Computed values

- rock-salt NbN(100) covered by ferroelectric orthorhombic HfO$_2$(100): r2SCAN+rVV10 (remark: an idealized interface; this method failed its lab check) frozen-ion A/C of the interface 0.6 m²/F, clamped-ion equivalent oxide thickness change ΔEOT 0.2 Å
- ZnO(10$\bar{1}$0) covered by Rh$_2$P: DFT (r2SCAN) interfacial energy 1.47 J m-2
- B3 AlSb(100) covered by hexagonal GdInO$_3$(10$\bar{1}$0): r2SCAN+rVV10 ideal work of separation 1.84 J m-2, shortest film–substrate distance 1.77 Å, interfacial dipole shift -1.91 eV
- hexagonal TiB$_2$(10$\bar{1}$1) covered by hexagonal Ti(0001): r2SCAN+rVV10 ideal work of separation 4.91 J m-2, shortest film–substrate distance 2.29 Å, V$_{CPD}$ 0.03 eV